Task: estimate the DFT-r2SCAN result for ScNbNi14 [P4/mmm].
Answer: plasma energy ħω_p 2.85 eV, rms band velocity at the Fermi level 1.84 ×10⁵ m/s, product of electrical resistivity ρ and carrier mean free path λ 16.5 ×10⁻¹⁶ Ω m², minimum plasma energy ħω_p 2.19 eV, maximum plasma energy ħω_p 3.12 eV and ρ0λ along the best axis 14.6 ×10⁻¹⁶ Ω m²

Q: What does DFT-r2SCAN give for Ti3VPd12 [P4/mmm]?
A: The plasma energy ħω_p is 2.83 eV, the rms band velocity at the Fermi level is 4.81 ×10⁵ m/s, the product of electrical resistivity ρ and carrier mean free path λ is 36.4 ×10⁻¹⁶ Ω m², the minimum plasma energy ħω_p is 2.44 eV, the maximum plasma energy ħω_p is 3.01 eV and the ρ0λ along the best axis is 31.2 ×10⁻¹⁶ Ω m².